Ce2 In5 Pd4 (space group P21/m, #11) / r2SCAN / net moment 0.0 μB per atom
Am1 Ba2 O6 Sb1 (space group R-3, #148), antimony-121 Mössbauer spectra / r2SCAN / isomer shift against InSb (Sb) 7.81 mm/s / quadrupole coupling (Sb) 0.06 mm/s / field gradient Vzz (Sb) -0.14 ×10²¹ V/m² / field gradient's asymmetry (Sb) 0.00